Simulation summary

formula & space group & case & functional & result \\
\hline
Cu$_3$TeS$_3$Cl & R3m, #160 & (0001) in-plane biaxial strain of +1% & DFT-PBEsol & energy relative to the unstrained cell 1.144 meV/atom; mean in-plane stress, positive in tension 1.035 GPa \\
Ti4CoAl7 & Imm2 & -4.5% biaxial strain in the (001) plane & SevenNet-l3i5 (machine-learned potential) & energy relative to the unstrained cell 29.63 meV/atom; mean in-plane stress, positive in tension -7.820 GPa \\
Cd$_2$InVO$_6$ & C2/m, #12 & ε_[001] = +1%, uniaxial & MACE-MPA-0 (machine-learned potential) & energy relative to the unstrained cell 0.783 meV/atom; uniaxial stress, positive in tension 2.076 GPa \\
HfZr4O10 & I4/m & +1.5% biaxial strain in the (100) plane & DFT-r2SCAN & energy relative to the unstrained cell 7.673 meV/atom; mean in-plane stress, positive in tension 7.326 GPa \\
Hg5Se4Te & I-4m2 & -2% uniaxial strain along [001] & DFT-PBEsol & energy relative to the unstrained cell 0.701 meV/atom; uniaxial stress, positive in tension -0.373 GPa \\
Ta$_2$O$_5$ & Pmmn, #59 & (100) in-plane biaxial strain of +0.5% & PET-OMat-S (machine-learned potential) & energy relative to the unstrained cell 0.767 meV/atom; mean in-plane stress, positive in tension 1.666 GPa \\
Sn$_3$Ge$_4$Se$_4$Te$_3$ & R3m, #160 & (0001) in-plane biaxial strain of +2.4% & SevenNet-0 (machine-learned potential) & energy relative to the unstrained cell 6.461 meV/atom; mean in-plane stress, positive in tension 1.509 GPa \\
MnCoNi$_6$ & P4/mmm, #123 & (001) in-plane biaxial strain of +4.5% & MEAM (force field) & energy relative to the unstrained cell 27.75 meV/atom; mean in-plane stress, positive in tension 8.464 GPa \\
NiO & R-3m & +3% biaxial strain in the (0001) plane & rigid-ion Morse (force field) & energy relative to the unstrained cell 18.42 meV/atom; mean in-plane stress, positive in tension 10.22 GPa \\
AgInSTe & I2$_1$2$_1$2$_1$, #24 & ε_[010] = -0.75%, uniaxial & PET-MAD-S 1.6 (machine-learned potential) & energy relative to the unstrained cell 0.124 meV/atom; uniaxial stress, positive in tension -0.185 GPa \\
Al$_4$P$_2$AsSb & Pmm2, #25 & ε_[010] = +1%, uniaxial & DFT-r2SCAN & energy relative to the unstrained cell 0.812 meV/atom; uniaxial stress, positive in tension 1.149 GPa \\
PtNiGeSi & Pmn2$_1$, #31 & ε_[010] = +1.5%, uniaxial & PET-OMat-S (machine-learned potential) & energy relative to the unstrained cell 0.745 meV/atom; uniaxial stress, positive in tension 1.116 GPa \\
RhCu3 & Cmmm & -1.5% biaxial strain in the (001) plane & PET-OMAD-S (machine-learned potential) & energy relative to the unstrained cell 4.676 meV/atom; mean in-plane stress, positive in tension -4.194 GPa \\
In$_3$GaSe$_3$S & - & nanosheet, under an in-plane biaxial strain of +1.2% & DFT-PBE & energy relative to the unstrained cell 1.638 meV/atom; mean in-plane stress, positive in tension 0.810 N/m \\
SiGe & R3m, #160 & (0001) in-plane biaxial strain of +0.8% & PET-MAD-S 1.6 (machine-learned potential) & energy relative to the unstrained cell 1.488 meV/atom; mean in-plane stress, positive in tension 1.378 GPa \\
α-Si$_3$N$_4$ & - & [1$\bar{1}$00], [0001] shear strain component = +1.5% & PET-OMat-S (machine-learned potential) & energy relative to the unstrained cell 0.875 meV/atom; shear stress 1.796 GPa \\